crystal  space group  case  method  remark  surface formation energy [J m-2]
wurtzite-stannite Ag2ZnGeS4  -  (110) facet, 10.2 Å film  HSE03  doubtful: it includes the strain energy of another functional's geometry  0.19
NaBeP  P4/nmm  (100) facet, 9.4 Å film  PBEsol  -  0.65
Ca2NCl  P63/mmc  (11-20) facet, 3.6 Å film  PBEsol  -  0.73
TaMo8  I4/mmm  (110) surface, 13.3 Å film  r2SCAN+SOC  doubtful: it includes the strain energy of another functional's geometry  3.06